Simulation summary

According to transition-state theory on PBEsol with r2SCAN+rVV10's prefactor, a single zirconium adatom on a bare GaN(101̄0) surface (remark: the same calculation in r2SCAN+rVV10 missed its lab check on barriers; the adatom is metastable, as it's lower once it enters or rearranges the surface; assumes that the spin changes freely along the path) has a hopping rate per path in the second easiest direction at 25 °C of 2.1e-53 s⁻¹, a hopping rate per path in the second easiest direction at 100 °C of 3.5e-40 s⁻¹, a hopping rate per path in the second easiest direction at 250 °C of 4.1e-25 s⁻¹ and a hopping rate per path in the second easiest direction at 400 °C of 9.4e-17 s⁻¹.

At the ωB97M-V//r2SCAN+rVV10 level, MeOH adsorbed on GaAs(100)-(2×2), ending in As-S pairs (undissociated, 0.78 molecules/nm²) (remark: not checked against measurements) shows an Ead (negative values indicate attraction to the surface) of -0.58 eV.